DFT results

[PBEsol] rutile hafnia (remark: doubtful: it includes the strain energy of another functional's geometry): E_form = -3.49 eV per atom; vs measured: HfO2 (monoclinic, P21/c): formation enthalpy = -1144.7 kJ/mol, or -3.9547 eV/atom (298 K)
[PBE] monoclinic AsSSe2Tl3 (Cm, monoclinic): harmonic average of the effective mass of holes over crystal directions = 0.405 m0
[LDA] monoclinic ordered MoS0.75Te1.25 (Pm, monoclinic): near-Fermi-level density of states (DOS, window half-width ≈ 0.4 eV) = 0.383 states/eV per atom
[r2SCAN] Mo2Zr Laves phase, neutral Mo(Zr), 24-atom cell: near-Fermi-level density of states (DOS, window half-width ≈ 0.4 eV) = 0.610 states/eV per atom
[r2SCAN] zinc(II) oxide (ZnO), slab model of the (100) surface, about 11 Å thick, with Mg for the outermost Zn: E_vac − E_VBM = 5.26 eV
[PBE] orthorhombic germanium monoselenide (remark: doubtful): harmonic average of the effective mass of holes over crystal directions = 0.322 m0
[r2SCAN] SrAuSi3 (I4mm), Pd substituting for Au, 1 in 5 (remark: doubtful: it includes the strain energy of another functional's geometry): substitution energy E_sub = -0.85 eV
[PET-OMat-S (machine-learned potential)] monoclinic AlBN2 (Cm, monoclinic), (010)-oriented surface, 8.2 Å film: γ_surf = 1.40 J/m²
[LDA] Ga2SeS, neutral Se-on-S antisite in a sheet, 48-atom cell: CBM depth below vacuum = 4.05 eV
[PBE] orthorhombic yttria (Y2O3) (Pccn, orthorhombic), (010)-oriented surface, 12.1 Å film: CBM depth below vacuum = 1.81 eV; vs measured: Y2O3 (Ia-3): electron affinity = 1.84 eV
[PBEsol] barium orthostannate (Ba2SnO4), slab model of the (001) surface, about 13 Å thick, with Pb for the outermost Ba: mean nearest-neighbour (NN) spacing = 2.231 Å, z_max − z_min of the atomic positions = 10.66 Å, distance from a substituted site to the nearest host atom in the film = 2.751 Å
[HSE06] germania (GeO2), slab model of the (001) surface, about 9 Å thick: calculated lowest direct bandgap = 3.567 eV